Simulation summary

| Compound | Symmetry | Case | Method | Remark | Result |
|---|---|---|---|---|---|
| In-Ga-O in the amorphous phase (In:Ga at. ratio 1:1) | - | O atom (neighbours In at 2.05 Å (which has 6 O), In at 2.05 Å (4 O), In at 2.14 Å (7 O), Ga at 2.25 Å (5 O); 3.05 Å from the defect) at an O vacancy (charge +1; the missing O was bonded to 3 In; nearest metals In at 2.0 Å, In at 2.0 Å, In at 2.4 Å, Ga at 3.2 Å and In at 3.5 Å) | r²SCAN | a learned potential made the glass; this form is never the stable one in HSE06 | s-channel spin population in the atom's projector augmented-wave sphere 0.006 electrons; p-orbital spin population in the atom's PAW sphere 0.050 electrons |
| amorphous In-Ga-Zn-O (In:Ga:Zn = 1:4:1) | - | Ga atom (bonded to 6 O; 2.80 Å from the defect) at interstitial H (charge -1; as a hydroxyl; nearest metals Ga at 2.4 Å, Ga at 2.4 Å, Ga at 2.4 Å, Ga at 2.5 Å and Ga at 2.8 Å) | r²SCAN | such values missed their lab check; a learned potential made the glass; it may ionize in a larger cell; metals trap two of the electrons, and in HSE06 such forms are almost never as stable as charge +1 | C_Q (e²qQ/h) of ⁷¹Ga -14.6 MHz; asymmetry parameter of the nuclear quadrupole interaction 0.49 |
| Ni2Al3 | P-3m1, trigonal | tungsten atom occupying an aluminum lattice site (WAl), Al 1a site | LAK + defect scattering theory | not checked against measurements | Δρ0,avg/c in the dilute limit 36.0 μΩ cm per at.% |
| interstitial O in non-crystalline In-Zn oxide of metal ratio In:Zn = 1:1 | - | at a site where it rests at charge 0 as a peroxide ion, with O bonded to Zn at 2.04 Å, In at 2.19 Å, In at 2.21 Å, and O bonded to Zn at 2.16 Å, In at 2.23 Å, Fermi level at the conduction band minimum, against ½O2 | r²SCAN | a learned potential made the glass; not checked against measurements, and a related check on crystals missed; a single hole may be bound too weakly; one site in one model | ΔEf (charge -1) 0.12 eV |
| the reaction CHOH* → CH* + OH* on Ni-terminated δ-Ni2Si(100) (axes b < a < c) | - | - | r2SCAN+rVV10//rev-vdW-DF2 | the same calculation in rev-vdW-DF2 missed its lab check | activation energy from the adsorbed reactant 0.85 eV |
| Si(100)-(2×1):H with one H on each dimer atom | - | etch step (*Si)SiH3 + H(g) → *Si• + SiH4(g) (H• breaking the last Si-Si back bond; once the site has reacted with 2 H2), lateral cell area of 1.18 nm² | rev-vdW-DF2//r2SCAN+rVV10 | not checked against measurements | energy of the separated products relative to the separated reactants -1.49 eV; reaction energy with products still adsorbed, relative to the separated reactants -1.75 eV; desorption energy of the product molecule 0.26 eV |
| InP | P6_3mc, hexagonal | (0001) I1 intrinsic stacking fault | r²SCAN | - | excess volume per unit fault area, ΔV/A -0.009 Å; electron potential-energy step across the fault, towards the cation face -0.016 eV |
| gaseous TeMeCl | - | - | PBE0-D3(BJ) | - | dipole moment 2.45 D; HOMO eigenvalue -6.20 eV; theoretical E_LUMO − E_HOMO 3.99 eV; ZPE correction to the electronic energy 98.6 kJ/mol; standard molar entropy S°_m(298 K) 314 J/(mol K); ω of the strongest IR band (harmonic) 376 cm^-1 |
| gas-phase reaction HfHCl3 → HfCl3 + H | - | - | ωB97M(2)//PBE0-D3(BJ) | not checked against measurements | BDE at 298 K 316.8 kJ/mol |
| (2×2)-O/Ru(0001) (0.25 ML, hcp hollow) | - | surface Ru atom (bonded to 9 Ru, and to Cl of the adsorbate; 1.2 Å below the adsorbate-free surface's top heavy atom; one of 2 alike) beside intact adsorbed HfCp2Cl2, at a coverage of 0.99/nm² | r2SCAN ΔSCF on r2SCAN+rVV10 geometries | its lab check passed, but had no case like this | ruthenium 3d5/2 electron binding energy below the Fermi level after calibration against a single experimental peak 279.66 eV; binding energy offset of the ruthenium 3d5/2 photoemission peak from the substrate's own peak -0.33 eV; Ru 3d5/2 XPS shift due to initial-state effects, measured from the substrate's own peak -0.30 eV; Ru 3d5/2 core-level shift from the substrate line (final-state part only) -0.03 eV |
| alpha-quartz SiO2 | - | gold atom occupying a silicon lattice site (AuSi), charge +1, spin 1, about C1 symmetry, nucleus: O with 1 Si at 1.67 Å and 1 Au at 1.89 Å, 1.89 Å from the atom with the most spin, mean of 2 alike | DD-PBE0 on HSE06 geometries | - | isotropic hyperfine parameter a for ¹⁷O -5.33 MHz; oxygen-17 anisotropic hyperfine constant b, defined by A∥ = a + 2b -33.8 MHz; ¹⁷O nuclear quadrupole coupling e²Qq/h -9.66 MHz; net unpaired spin inside the atomic Voronoi polyhedron 0.375 electrons |
| fluorinated α-Al2O3(0001), with 10.2 F per nm² | - | top Al atom (originally bonded to 3 F and 3 O) carrying 1 Cl (the surface has 1 F fewer), in a rebuilt form of the surface, 1.37 nm² cell | r2SCAN+rVV10 | the starting site has a lower form; the surface has many rebuilt forms, and lower ones may exist | Bader charge of the Al atom 2.60 e; Δz(Al), outward positive -0.10 Å; shortest bond length between the Al atom and the surface 1.73 Å; number of bonds anchoring the aluminum atom to the surface that remain 5 |